Calculated properties

HSE06 predicts that PdAu2In(100) (I-4m2, no. 119) (8.2 Å thick layer) (remark: doubtful: it includes the strain energy of another functional's geometry) has a surface formation energy of 1.03 J/m^2.

r²SCAN gives Ru4RhNi3 (Imm2, no. 44) an a-axis lattice constant of 2.663 Å, a b-axis length of 16.50 Å, a c lattice constant of 4.570 Å, a ρ of 11.30 g/cm³, a mean nearest-neighbor separation of 2.550 Å and a mean interatomic distance between rhodium and its 12 nearest neighbouring atoms of 2.629 Å.

HSE06 predicts that Co on the Ir site (Co_Ir) in Mg4IrZn (I4/mcm, no. 140) (1 out of 8) has a substitution energy E_sub of 2.44 eV.

r²SCAN gives Ge on the As site (Ge_As) in InB2P2As (P3m1, no. 156) (1 out of 4) a substitution energy E_sub of 0.15 eV.

GGA-PBEsol predicts that neutral antisite Cu on the Se sublattice (Cu_Se) (3-fold site) in Pt4CuSe8 (R-3m, no. 166) (26-atom host supercell) has a density of states within about 0.4 eV of the Fermi energy of 0.370 states/eV per atom.

MACE-MPA-0 (machine-learned potential) predicts that MnPd4Cu4 (I4/mmm, no. 139) has a c44 of 87.18 GPa, a Poisson's ratio from the Hill-averaged bulk and shear moduli of 0.324, a v_L (polycrystal) of 4.770 km/s, an isotropic aggregate V_S of 2.434 km/s and a θ_D from the mean sound velocity of 338.0 K.

GGA-PBEsol predicts that Ba2Sr2Ga12AlIn3 (I4mm) has an E_f of -0.40 eV per atom.

HISS predicts that ordered Ga0.6Al0.4P(100) (Imm2, no. 44) (3.9 Å thick layer) has an ionization potential (IP) of 6.59 eV.

PET-OMat-S (machine-learned potential) predicts that the (001) surface of W3Cr2 (P4/mmm) (7.6 Å film) has a surface formation energy of 3.75 J/m^2.

v2-sregTM gives Hf2Ta3Si4 (P21/c) a density of states within about 0.4 eV of the Fermi energy of 0.339 states/eV per atom.

HSE06 gives CuGaSTe(010) (Cc, no. 9) (12.0 Å thick layer) an ionization potential (IP) of 5.74 eV.

mBEEF gives InAl4N4As (I-4, no. 82) an orientationally averaged effective hole mass (harmonic average) of 1.945 m_e.

SOGGA predicts that BaSrSnTe3 (C2, no. 5) has an electron effective mass m* of 0.24 m_e.

Experimentally, bulk Ti2AlC (MAX phase) has a band gap of 0 eV (metallic, no gap). r2SCAN+D3(BJ)-ATM gives the (11-20) surface of Ti2AlC (R3m) (9.1 Å film) a theoretical band-gap energy of 0.00 eV.

rVV10 gives AlGaS2I2 (Pc) an incompressibility of 21 GPa.

LDA gives ordered InCl0.6I0.4(010) (C2/m, no. 12) (9.5 Å thick layer) an ionization potential (IP) of 5.21 eV.

SevenNet-l3i5 (machine-learned potential) gives SrNiGe2 (Cmcm) a volume per atom of 20.2 Å^3/atom.

GGA-PBEsol predicts that In on the Sn site (In_Sn) (next to 2 Si and 2 Sn) in Sn2GeSi11 (P1, no. 1) (1 out of 4) has a density of states within about 0.4 eV of the Fermi energy of 0.092 states/eV per atom.

HSE06 gives ordered Na0.8Li0.2I(010) (Immm, no. 71) (12.7 Å thick layer) a theoretical E_g^dir of 4.742 eV.

HISS predicts that ZnFePO5 (P-1, no. 2) has a theoretical max. energy gap near E_F of 4.465 eV, a theoretical electronic gap between occupied and empty levels of 4.465 eV and a maximum local spin moment of 4.172 Bohr magnetons.

r²SCAN predicts that TiCo2Al2 (I4mm, no. 107) has a volume per atom of 12.5 Å^3/atom.

r²SCAN predicts that the (010) surface of Na2Cu2CrTe4 (C2/m) (7.9 Å film) has a surface formation energy of 0.44 J/m^2.

r2SCAN+SOC predicts that Mo substituting for Nb in Nb3Rh (Pm-3n) (1 in 24) (remark: doubtful: it includes the strain energy of another functional's geometry) has a substitution energy E_sub of 0.45 eV.

HSE06 predicts that AgCu4(001) (C2/m, no. 12) (4.1 Å thick layer) has a theoretical band-gap energy of 0.00 eV.

GGA-PBEsol predicts that SrIr2Ge2(100) (I4/mmm, no. 139) (6.3 Å thick layer) (remark: doubtful) has a density of states within about 0.2 eV of the Fermi energy of 0.518 states/eV per atom.

HSE06 gives neutral H at an interstitial site (H_i) in TiV5Sb2 (P-4m2, no. 115) (32-atom supercell, elemental reference states) (remark: doubtful: it includes the strain energy of another functional's geometry) a defect formation enthalpy ΔH_f of -0.70 eV.

LDA gives W substituting for Ti (6-fold site) in Ti10CuSb5 (C2) (1 in 20) a density of states within about 0.4 eV of the Fermi energy of 0.971 states/eV per atom.

rMS-RPBEl predicts that neutral antisite Mo on the Ir sublattice (Mo_Ir) (next to 12 Ir) in MoIr7 (Fm-3m, no. 225) (32-atom host supercell) has a density of states within about 0.4 eV of the Fermi energy of 0.793 states/eV per atom.

r²SCAN gives a neutral Co-on-Ge antisite in Ru3Co3Ge2Si4 (Amm2) (36-atom cell) a density of states within about 0.4 eV of the Fermi energy of 0.338 states/eV per atom, a spin polarization around the Fermi energy of 29.46 %, a M_tot per cell of 8.877 Bohr magnetons and a maximum local spin moment of 1.661 Bohr magnetons.

DD-RSH-CAM gives NaBeSb (P4/nmm) a theoretical band-gap energy of 0.98 eV.

HISS gives the (100) surface of Rb2NiBr5 (I4mm) (11.1 Å film) a maximum local spin moment of 1.323 Bohr magnetons.

GGA-PBEsol predicts that Al3Ga3As2Sb4 (C222, no. 21) has a theoretical band-gap energy of 0.00 eV.